ordered Sn0.125Si0.875 [No. 8], uniaxially strained by +1.5% along [100] by PET-OMAD-S (machine-learned potential) -> energy relative to the unstrained cell 1.772 meV/atom, uniaxial stress, positive in tension 1.765 GPa
ordered Mg0.5Zn0.5O [No. 65], under biaxial strain of +1.6% in the (001) plane by DFT (r2SCAN) -> energy relative to the unstrained cell 2.823 meV/atom, mean in-plane stress, positive in tension 2.332 GPa
ordered CdSe0.5Te0.5 [No. 156], under biaxial strain of -1.6% in the (0001) plane by PET-OMat-S (machine-learned potential) -> energy relative to the unstrained cell 3.711 meV/atom, mean in-plane stress, positive in tension -1.148 GPa
CdZnPt2F12 [P-1], -3% biaxial strain in the (001) plane by DFT-PBE -> energy relative to the unstrained cell 4.261 meV/atom, mean in-plane stress, positive in tension -1.506 GPa
Bi2AlFeO6 [No. 146], uniaxially strained by -3% along [0001] by MACE-MPA-0 (machine-learned potential) (remark: not the ground state) -> energy relative to the unstrained cell 5.387 meV/atom, uniaxial stress, positive in tension -4.633 GPa
MoTe2, sheet, +0.5% biaxial strain in its plane by CHGNet 0.3.0 (machine-learned potential) -> energy relative to the unstrained cell 0.437 meV/atom, mean in-plane stress, positive in tension 0.299 N/m
In5AlN6 [P3m1], +1.5% biaxial strain in the (0001) plane by DFT-PBE -> energy relative to the unstrained cell 4.745 meV/atom, mean in-plane stress, positive in tension 3.557 GPa
ordered Sn0.25Si0.75 [No. 115], under biaxial strain of -3% in the (001) plane by DFT-PBE -> energy relative to the unstrained cell 18.38 meV/atom, mean in-plane stress, positive in tension -4.233 GPa
Sc5Al2N7 [R-3m], -2% uniaxial strain along [0001] by PET-MAD-S 1.6 (machine-learned potential) -> energy relative to the unstrained cell 6.042 meV/atom, uniaxial stress, positive in tension -9.213 GPa
WMoAl10 [P312], -1% biaxial strain in the (10-10) plane by SevenNet-l3i5 (machine-learned potential) -> energy relative to the unstrained cell 1.454 meV/atom, mean in-plane stress, positive in tension -1.506 GPa
ordered Cd0.5Zn0.5Te [No. 156], under biaxial strain of -2.4% in the (0001) plane by PET-OMat-S (machine-learned potential) -> energy relative to the unstrained cell 9.549 meV/atom, mean in-plane stress, positive in tension -1.951 GPa
ZrSnSe4, two-dimensional crystal, biaxial strain ε_∥ = -1.6% by PET-MAD-S 1.6 (machine-learned potential) -> energy relative to the unstrained cell 5.288 meV/atom, mean in-plane stress, positive in tension -1.275 N/m
TaPbSe2 [No. 187], uniaxially strained by -2% along [11-20] by SevenNet-l3i5 (machine-learned potential) -> energy relative to the unstrained cell 1.212 meV/atom, uniaxial stress, positive in tension -1.790 GPa
TiWO5 [No. 31], [100], [001] shear strain component = +3.6% by DFT-PBEsol -> energy relative to the unstrained cell 0.959 meV/atom, shear stress 0.662 GPa
NaLaZr2O6 [No. 121], +3% (001) biaxial strain, out-of-plane dimension fixed by SevenNet-0 (machine-learned potential) -> energy relative to the unstrained cell 23.17 meV/atom, mean in-plane stress, positive in tension 8.331 GPa
trigonal Te, under biaxial strain of +2% in the (0001) plane by PBEsol+D3(BJ) -> energy relative to the unstrained cell 4.442 meV/atom, mean in-plane stress, positive in tension 1.069 GPa
L11 NiCu [R-3m], -2% biaxial strain in the (0001) plane by EAM (force field) -> energy relative to the unstrained cell 10.54 meV/atom, mean in-plane stress, positive in tension -7.862 GPa
ordered CuIn0.5Ga0.5O2 [No. 164], under biaxial strain of +0.8% in the (10-10) plane by HSE03 (remark: doubtful: it includes the strain energy of another functional's geometry) -> energy relative to the unstrained cell 4.247 meV/atom
Ti4WC5 [No. 166], under biaxial strain of +0.8% in the (0001) plane by MACE-MPA-0 (machine-learned potential) -> energy relative to the unstrained cell 2.334 meV/atom, mean in-plane stress, positive in tension 4.514 GPa
Pb2SnI6 [P-3m1], +3% biaxial strain in the (0001) plane by DFT (LDA) -> energy relative to the unstrained cell 6.074 meV/atom, mean in-plane stress, positive in tension 0.815 GPa
LiScSTe [No. 25], -3% (001) biaxial strain, out-of-plane dimension fixed by DFT-PBE -> energy relative to the unstrained cell 19.59 meV/atom, mean in-plane stress, positive in tension -4.878 GPa
Hf2Sn2TeS3Se4, sheet, -2% biaxial strain in its plane by PET-OMat-S (machine-learned potential) -> energy relative to the unstrained cell 7.196 meV/atom, mean in-plane stress, positive in tension -1.465 N/m
ordered Ta0.2Nb0.8N [No. 187], under biaxial strain of +0.5% in the (0001) plane by PET-OMat-S (machine-learned potential) -> energy relative to the unstrained cell 1.205 meV/atom, mean in-plane stress, positive in tension 3.476 GPa
W3MoO12 [P4/mmm], +1% biaxial strain in the (110) plane by PET-OMat-S (machine-learned potential) -> energy relative to the unstrained cell 3.839 meV/atom, mean in-plane stress, positive in tension 3.958 GPa